AlBaGaSe6Si [P1, triclinic] by GGA-PBEsol -> G_VRH 15.25 GPa, Hill-averaged Young's modulus 39.24 GPa, highest Γ-point phonon frequency of the simulation cell 429.6 1/cm, ΔE_mix vs. P1 BaGa2SiSe6 and P1 BaAl2SiSe6 1.227 meV per atom, polycrystalline Poisson's ratio ν (Hill average) 0.286, polycrystalline P-wave velocity 3.277 km/s
Al3Hf2W [R-3m, rhombohedral] by PET-OMAD-S (machine-learned potential) -> G_VRH 84.29 GPa, Hill-averaged Young's modulus 210.8 GPa, C11 243.4 GPa, C12 85.97 GPa, C13 87.55 GPa, C33 256.8 GPa
Au2HgS2Se2Si [C2, monoclinic] by PET-OMat-S (machine-learned potential) -> G_VRH 4.95 GPa, Hill-averaged Young's modulus 12.19 GPa, polycrystalline Poisson's ratio ν (Hill average) 0.232, polycrystalline P-wave velocity 1.524 km/s, transverse acoustic velocity v_T in polycrystalline form 0.900 km/s, elastic Debye temperature θ_D 96.95 K
CsKTl2Pb2 [P4mm] by SevenNet-0 (machine-learned potential) -> G_VRH 2.55 GPa, Hill-averaged Young's modulus 6.79 GPa, C11 7.94 GPa, C12 6.11 GPa, C13 5.22 GPa, C33 11.47 GPa
Br2O2Sr2Zn [C2/m, monoclinic] by GGA-PBEsol -> G_VRH 20.08 GPa, Hill-averaged Young's modulus 52.35 GPa, polycrystalline Poisson's ratio ν (Hill average) 0.304, polycrystalline P-wave velocity 3.845 km/s, transverse acoustic velocity v_T in polycrystalline form 2.041 km/s
Mg2Sc2Zr [I4/mmm, tetragonal] by SevenNet-l3i5 (machine-learned potential) (remark: doubtful: it relaxed to a cell whose proportions differ from the given one's by over 8%) -> G_VRH 18.38 GPa, Hill-averaged Young's modulus 48.63 GPa, C11 71.58 GPa, C12 28.72 GPa, C13 35.98 GPa, C33 68.10 GPa
Hf2N6TaV3 [R32, rhombohedral] by SevenNet-l3i5 (machine-learned potential) -> G_VRH 113.6 GPa, Hill-averaged Young's modulus 299.0 GPa, C11 401.0 GPa, C12 180.3 GPa, C13 184.7 GPa, C33 566.7 GPa
OSb2Sr4 [I4mm, tetragonal] by SevenNet-l3i5 (machine-learned potential) -> G_VRH 17.99 GPa, Hill-averaged Young's modulus 46.49 GPa, C11 65.50 GPa, C12 26.81 GPa, C13 23.86 GPa, C33 56.12 GPa
F3O3Rb3W [R3, rhombohedral] by CHGNet 0.3.0+D3(BJ) (machine-learned potential) -> G_VRH 10.98 GPa, Hill-averaged Young's modulus 29.56 GPa, C11 51.15 GPa, C12 29.61 GPa, C13 24.12 GPa, C33 36.88 GPa
TaV3Si2C2 [P3m1] by MACE-MPA-0 (machine-learned potential) -> G_VRH 107.7 GPa, Hill-averaged Young's modulus 274.6 GPa, C11 336.6 GPa, C12 126.0 GPa, C13 157.5 GPa, C33 279.2 GPa
AlBi3Ga3P [Pmm2, orthorhombic] by PET-OMAD-S (machine-learned potential) -> G_VRH 21.67 GPa, Hill-averaged Young's modulus 56.43 GPa, polycrystalline Poisson's ratio ν (Hill average) 0.302, polycrystalline P-wave velocity 3.417 km/s, transverse acoustic velocity v_T in polycrystalline form 1.821 km/s, elastic Debye temperature θ_D 198.5 K
Mg2Ru2Y [I4/mmm, tetragonal] by SevenNet-0 (machine-learned potential) -> G_VRH 22.42 GPa, Hill-averaged Young's modulus 62.29 GPa, C11 97.17 GPa, C12 77.75 GPa, C13 105.7 GPa, C33 180.3 GPa
Ti3RuZnCd [I4/mmm] by MACE-MPA-0 (machine-learned potential) -> G_VRH 35.89 GPa, Hill-averaged Young's modulus 98.02 GPa, highest Γ-point phonon frequency of the simulation cell 230.3 1/cm, ΔE_mix vs. P4/mmm Ti3RuZn2 and P4/mmm Ti3RuCd2 44.12 meV per atom, polycrystalline Poisson's ratio ν (Hill average) 0.365, polycrystalline P-wave velocity 4.862 km/s
CuAuAl2O4 [P-6m2], 1 + 1 superlattice by GAM -> G_VRH 69.10 GPa, Hill-averaged Young's modulus 179.8 GPa, highest Γ-point phonon frequency of the simulation cell 760.0 1/cm, polycrystalline Poisson's ratio ν (Hill average) 0.301, polycrystalline P-wave velocity 5.875 km/s, transverse acoustic velocity v_T in polycrystalline form 3.133 km/s
C2Ti3Zn MAX phase by PET-MAD-S 1.6 (machine-learned potential) -> G_VRH 86.63 GPa, Hill-averaged Young's modulus 217.2 GPa, C11 307.7 GPa, C12 89.72 GPa, C13 89.69 GPa, C33 198.1 GPa
BeHMgP [P3m1, trigonal] by PET-OMAD-S (machine-learned potential) -> G_VRH 48.42 GPa, Hill-averaged Young's modulus 117.4 GPa, C11 185.6 GPa, C12 38.60 GPa, C13 14.06 GPa, C33 125.5 GPa